Computed values

At the r2SCAN level, amorphous Ta64Si28Hf8 oxide (remark: a learned potential made the glass) shows a static dielectric constant of 11.6.
At the r2SCAN+rVV10 level, Ge$_{35}$Te$_{49}$Se$_{16}$ glass (remark: a learned potential made the glass) shows a density of 5.136 g/cm³, a Young's modulus of 21.4 GPa, a mean coordination of 2.71, a mean bond length of 2.594 Å and a formation energy of -0.00257 eV/atom.
At the r2SCAN level, Si$_{0.53}$Al$_{0.47}$O$_{0.723}$N$_{0.695}$ glass (remark: a learned potential made the glass) shows a static dielectric constant of 8.17.
At the r2SCAN level, 35.2Ga$_2$O$_3$·21.1Al$_2$O$_3$·28.1ZnO·15.6SiO$_2$ glass (remark: a learned potential made the glass) shows a static dielectric constant of 9.20.
According to r2SCAN, amorphous Al78Hf12Sr10 oxide (remark: a learned potential made the glass) has a static dielectric constant of 9.33.
At the r2SCAN+rVV10 level, 78HfO$_2$·22Al$_2$O$_3$ glass (remark: a learned potential made the glass) shows a density of 7.642 g/cm³, a Young's modulus of 148 GPa, a mean coordination of the cations of 5.69, a mean bond length of 2.023 Å and a formation energy of -3.55 eV/atom.
At the r2SCAN+rVV10 level, 69SnO$_2$·20SiO$_2$·11HfO$_2$ glass (remark: a learned potential made the glass) shows a density of 5.846 g/cm³, a Young's modulus of 101 GPa, a mean coordination of the cations of 5.49, a mean bond length of 2.005 Å and a formation energy of -2.14 eV/atom.
At the r2SCAN+rVV10 level, amorphous Ti64Al31Ge5 oxide (remark: a learned potential made the glass) shows a density of 3.815 g/cm³, a Young's modulus of 138 GPa, a mean coordination of the cations of 5.31, a mean bond length of 1.901 Å and a formation energy of -3.18 eV/atom.